* orthorhombic Mo5B2Si (space group Fmmm, No. 69), boron-site phosphorus (P_{B}), 1 out of 8: PET-MAD-S 1.6 (machine-learned potential) substitution energy 0.47 eV
* orthorhombic Mo2W3 (space group Fmmm, No. 69), (010) slab, d_slab = 4.5 Å: DFT (PBEsol) electronic density of states near the Fermi level (within about 0.2 eV) 1.026 states/eV per atom